Computed values

GGA-PBEsol gives Mn3Ir2Se8 [C2/m] (remark: not the ground state) a volume of 21 Å³/atom.

r²SCAN gives In2Al3P3Sb2 [R3m] a volume of 26 Å³/atom.

GGA-PBEsol predicts that Co6Ga4Sn3Ge [C2] (remark: doubtful: it relaxed to a cell whose proportions differ from the given one's by over 8%) has a volume of 14 Å³/atom.

PET-OMAD-S (machine-learned potential) predicts that Mg2Hg2SeS3 [Pm] has a volume of 25 Å³/atom.

r²SCAN gives HfZr3Ti4Al6 [Imm2] a volume of 18 Å³/atom.

SevenNet-0 (machine-learned potential) predicts that WIr2In [P4/mmm] has a volume of 17 Å³/atom.

r²SCAN predicts that ScAl3Ge2Se2 [I4/mmm] has a volume of 20 Å³/atom.

SevenNet-0 (machine-learned potential) gives DyAlO3 perovskite a volume of 10 Å³/atom.

MACE-MPA-0 (machine-learned potential) predicts that Ru2Co11NiZn2 [I4/mmm] has a volume of 12 Å³/atom.

SevenNet-l3i5+D3(BJ) (machine-learned potential) gives Sc2CF2 [R-3m] a volume of 13 Å³/atom.

HSE gives AgGaOS [P21/c] a volume of 19 Å³/atom.

PET-MAD-S 1.6 (machine-learned potential) gives K4As3PH4 [P1] a volume of 27 Å³/atom.